Computed values

indium phosphide, germanium diffusing interstitially, path: the lowest for long-range travel, charge +2 by HSE06 hybrid DFT => migration energy barrier 1.38 eV
single gas-phase pair of neutral Y and Ru atoms, ΔE = E_pair − ΣE_atom, lowest electronic state identified by scalar-relativistic r2SCAN (remark: not checked against measurements) => interatomic potential energy U(r) at r = 0.3 Å 10311.9 eV, interatomic potential energy U(r) at r = 0.35 Å 6986.4 eV, interatomic potential energy U(r) at r = 0.4 Å 4971.4 eV, interatomic potential energy U(r) at r = 0.45 Å 3493.2 eV, interatomic potential energy U(r) at r = 0.5 Å 2506.7 eV, interatomic potential energy U(r) at r = 0.6 Å 1402.2 eV
single gas-phase pair of neutral Xe and Cs atoms, ΔE = E_pair − ΣE_atom, lowest electronic state identified by scalar-relativistic Hartree-Fock (remark: not checked against measurements) => interatomic potential energy U(r) at r = 3.75 Å 0.212 eV, interatomic potential energy U(r) at r = 4 Å 0.138 eV
amorphous Al2O3, one H2 molecule, at one cell's lowest site, centred 2.46 Å from the nearest atom of the undisturbed glass, closest contact H to O 2.15 Å, at rest by r2SCAN+rVV10 (remark: a learned potential made the glass) => harmonic wavenumber ν̃ of the highest-frequency guest mode in a rigid glass matrix 4180 cm^-1, ω_harm of the guest (2nd highest mode, fixed host) 750 cm^-1, ω_harm of the guest (3rd highest mode, fixed host) 500 cm^-1, 4th highest guest harmonic frequency in the frozen-host approximation 400 cm^-1, 5th highest guest harmonic frequency in the frozen-host approximation 390 cm^-1, 6th highest guest harmonic frequency in the frozen-host approximation 300 cm^-1
amorphous In-Ga-O with In:Ga = 3:1, Ga atom (with a share of the trapped electrons; neighbours O at 1.88, 1.92 and 1.96 Å; nearest metal In at 2.78 Å; 1.61 Å from the defect) at an O vacancy (charge 0; the missing O was bonded to 2 In and 1 Ga; nearest metals Ga at 1.6 Å, In at 2.0 Å, In at 2.6 Å, In at 2.9 Å and In at 3.7 Å) by HSE06 ΔSCF on r2SCAN geometries (remark: not checked against measurements; a learned potential made the glass) => Ga 2p core-level shift (CLS) from the mean Ga binding energy in the pristine film -0.51 eV
amorphous InGaZnO4 of low density (5.24 g/cm³), O atom (bonded to 2 Ga and 2 Zn; 2.84 Å from the defect) at an O vacancy holding one H (charge +1; as H on metal; the missing O was bonded to 2 Ga and 1 Zn; nearest metals Ga at 1.8 Å, Zn at 2.0 Å, Ga at 2.7 Å, Zn at 3.1 Å and Zn at 3.6 Å) by LAK on r2SCAN geometries (remark: such values missed their lab check; a learned potential made the glass) => electric quadrupole coupling constant C_Q of the O-17 nucleus 2.27 MHz
(Zn, Zr)-codoped w-GaN with Zn on 16.7% and Zr on 16.7% of cation sites, (0001)-oriented film at -2% biaxial strain, single Ga₃₂Zn₈Zr₈N₄₈ special quasirandom structure by r2SCAN+rVV10 => ECN of Ga 4.0, mean interatomic distance from Ga to its bonded neighbors 1.937 Å, ECN of Zn 3.9, mean interatomic distance from Zn to its bonded neighbors 2.015 Å, ECN of Zr 3.9, mean interatomic distance from Zr to its bonded neighbors 2.050 Å
reaction Ti(NH2)CpCl3* → Ti(NH2)CpCl2* + Cl* on N/Ti-terminated TiN(100) by rev-vdW-DF2 => titanium-chlorine distance in the activated complex (bond being broken) 3.61 Å, transition-state imaginary-mode wavenumber with immobile slab atoms, sign dropped 68 cm^-1, Bader charge on the adsorbate in the transition state (net) -1.29 e, zero-point energy correction to the forward activation energy -0.03 eV
cubic dysprosia, carbon dopant on an oxygen site by DD-RSH-CAM (remark: a charge may not be stable) => zero-phonon line for hole capture in charge state +3 3.55 eV, relaxation energy for hole capture in charge state +3 1.53 eV, average phonon energy for hole capture in charge state +3 102 meV, lower limit of the Huang-Rhys parameter for hole capture at q = +3 14.9, classical nonradiative hole-trapping barrier (defect charge +3 before capture) 0.67 eV, free-to-bound emission peak (radiative hole capture, initial q = +3) 2.02 eV
monoclinic zirconium dioxide (P2₁/c, no. 14), fluorine dopant on an oxygen site neighboring the fluorine interstitial, energetically preferred configuration in each charge state by HSE06 hybrid DFT (remark: the supercell may bias an open shell's anisotropy; not checked against measurements) => min eig(Pij), elastic dipole tensor, q = +1, EF − E_VBM = 0 (positive for expansion) 0.3 eV, middle eigenvalue of the elastic dipole tensor, charge state +1, EF at the valence band maximum (positive for lattice expansion) 3.9 eV, highest elastic dipole principal value for the defect with charge +1, Fermi level at the top of the valence band (expansion positive) 8.4 eV
Rh atom dissolved interstitially in amorphous Si₃N₄, total charge 0, sample mean over the set of cells by r2SCAN meta-GGA (remark: a learned potential made the glass) => atoms-in-molecules charge of Rh at the migration TS -0.26 e, net spin moment at the migration saddle point 1 μB, nearest-neighbour distance of Rh at the migration saddle point 2.06 Å, glass strain energy at the top of the migration barrier 2.38 eV
β-silicon nitride (P6₃/m, no. 176), strontium dopant on a silicon site by r2SCAN with HSE06 band edges + a polaron self-interaction correction (remark: such peaks were too low in GaN) => emission peak energy for radiative electron capture in charge state -1 2.30 eV
the gas-phase dissociative electron attachment e⁻ + SiF3I → SiF3⁻ + I by PBE0-D3(BJ)//ωB97X-D3(BJ) (remark: not checked against measurements) => 0 K thermochemical limit for the reaction 1.05 eV
a Si dangling bond (backed by two Si and one O) with added H near the interface of HfO2/SiO2 on Si(001), 0.6 Å into the Si from interface 1, the upper (001) face of Si against SiO2 by HISS (remark: one site in one model; a lower structure may be missing; the same calculation in HSE06 missed its lab check) => binding energy of H relative to a free H atom (positive if bound), charge state 0 before and after binding 3.60 eV, binding energy referenced to a single H atom in vacuum (p-type limit with EF at the Si VBM, positive for exothermic binding) 3.10 eV, H detachment energy to a free atom (electron chemical potential at Si midgap, positive if bound) 3.60 eV, binding energy relative to an isolated H atom with the Fermi level at the Si conduction band minimum (positive = bound) 3.60 eV
Ru(0001) slab carrying a complete H adlayer in the fcc hollows, (cyclopentadienyl)tris(dimethylamido)hafnium adsorbed, simulation cell cross-section 1.01 nm² by optB88-vdW//r2SCAN+rVV10 (remark: not checked against measurements; a lower, reacted state exists) => molecular adsorption energy (negative if bound) -1.11 eV
otherwise H-terminated Ge(001)-(2×1), reaction PH3(g) → PH2* + H* (dissociative adsorption; PH2 goes to the Ge atom and H to the Sn atom) at the two atoms of one dimer (bare Ge and bare Sn), periodic surface cell, 2.56 nm² by HSE06-D3(BJ)//r2SCAN+rVV10 (remark: r2SCAN+rVV10 missed its lab check on barriers) => barrier height referenced to the adsorbed state 1.11 eV, relative energy of the transition state (zero = separated reactants) -0.01 eV, ΔE‡_rev 1.42 eV